Calculated properties

Q: What does DFT (r2SCAN) give for the Ge interstitial near the interface between HfO2/SiO2 and Si0.75Ge0.25(001) strained to Si (7.0 Å into the Si0.75Ge0.25 from interface 4, the lower (001) face of Si0.75Ge0.25 against SiO2, bonded to 2 Ge + 4 Si at charge +2, bonded to 3 Si at charge -2) (remark: one site in one model; the same calculation in HSE06 missed its lab check)?
A: The effective correlation energy U_eff at charge state +1 is -0.35 eV and the effective correlation energy U_eff at charge state 0 is 0.65 eV.

Q: What does hybrid DFT (HSE06) give for substitutional Cr in Ge (at the measured lattice, charge -1, spin 3/2, about C3v symmetry, nucleus: Ge with 4 Ge at 2.45 to 2.46 Å, 6.17 Å from the atom with the most spin, mean of 6 alike) (remark: may be spin-contaminated; sensitive to the k-mesh; the isotropic part lacks core polarization)?
A: The ⁷³Ge Fermi contact hyperfine interaction is 1.40 MHz and the ⁷³Ge dipolar hyperfine constant T (A∥ = a_iso + 2T) is 0.37 MHz.